Computed values

Task: estimate the DD-RSH-CAM with spin-orbit coupling result for aluminium antimonate (AlSbO4) in Cmmm.
Answer: calculated energy by which the lowest direct gap exceeds the band gap with the DD-RSH-CAM functional 0.00 eV

Task: estimate the r2SCAN result for HgK in P-1.
Answer: ρ 5.32 g/cm^3, ΔE vs. competing phases -19 meV/atom, crystal binding energy relative to isolated atoms 0.92 eV/atom and total density of states (TDOS) at EF 0.37 per eV per atom
When it is measured, the density is 5.47 g/cm³ (HgK type, triclinic).

Task: estimate the r²SCAN+rVV10 result for RhLaC2 in P41.
Answer: net magnetization 0.00 Bohr magnetons per atom

Q: What does r²SCAN+rVV10 give for a (211)-oriented ReHfK2O6 surface in Fm-3m?
A: The WF is 4.42 eV.

Task: estimate the r2SCAN result for TiNiPd2 in P4/mmm.
Answer: shear modulus μ 96 GPa and Young's modulus 249 GPa

Q: What does r2SCAN give for the (110) surface of TlBaPrSc2Se2S4 in Cc?
A: The surface energy σ is 0.45 J/m².

Task: estimate the r²SCAN+rVV10 result for Pt2Sn2TeS in P21.
Answer: net magnetization 0.00 Bohr magnetons per atom

Task: estimate the r²SCAN+U result for GdTiMoO6 in P212121.
Answer: formation energy from the elements -3.00 eV/atom

Task: estimate the r2SCAN result for NbMoCH in I-4m2.
Answer: ρ 8.29 g/cm^3, crystal binding energy relative to isolated atoms 5.80 eV/atom and total density of states (TDOS) at EF 0.336 per eV per atom

Q: What does r²SCAN+rVV10 give for ordered Cs0.25Na0.75GaSb4 in P21/m?
A: The bulk modulus B is 27 GPa.

Task: estimate the r²SCAN+rVV10 result for InRbCsSb2 in Pnma.
Answer: ρ 4.55 g/cm^3, ΔE vs. competing phases 1 meV/atom and crystal binding energy relative to isolated atoms 2.53 eV/atom

Task: estimate the Eliashberg theory (on r²SCAN's linear response, with PBEsol's spin-orbit correction) result for Ti2HfN2 in Immm.
Answer: r2SCAN electronic specific heat coefficient γ, including any spin-orbit correction 6.38 mJ/(mol K²), Tc (anisotropic Eliashberg, r2SCAN, any SOC correction included) 0.3 K, electron-phonon coupling strength 0.37, isotropic Migdal–Eliashberg critical temperature 0.3 K, London magnetic penetration depth of the defect-free crystal (r2SCAN plus any SOC correction) 57 nm and clean-limit coherence length (r2SCAN, with any SOC correction) 1627 nm